First-principles data

## Hf4Co2Al5 (space group P2/m)
r2SCAN results
total magnetic moment per atom: 0.0 Bohr magnetons per atom